Simulation summary

crystal & system & functional & remark & result \\
\hline
a-SiO$_{2}$ slab with 4.1 surface OH per nm² & reaction [CH3O3S]* + HfCp(NMe2)3 → NMe2* + [CH3O3S]Hf(C5H5)(NMe2)2 (HfCp(NMe2)3 = (cyclopentadienyl)tris(dimethylamido)hafnium) at a full inhibitor layer of methanesulfonic acid (bound by MeSO3H + OH* → CH3SO3* + H2O; 3.4 per nm²), less one molecule per cell,, 1.45 nm² of surface per supercell & r2SCAN+rVV10 & not checked against measurements; one patch of a glass that a learned potential made; the slab has a lower form & TS energy relative to separated reactants -0.10 eV; activation barrier from the adsorbed state 0.66 eV; reaction energy before product desorption, relative to the separated reactants -1.30 eV; reaction energy to the fully separated products, referenced to the separated reactants -0.72 eV \\
amorphous InGaZnO4 of low density (4.75 g/cm³) & - & r2SCAN & a learned potential made the glass & O coordination number distribution, CN = 2 0 %; O coordination number distribution, CN = 3 73 %; O coordination number distribution, CN = 4 27 % \\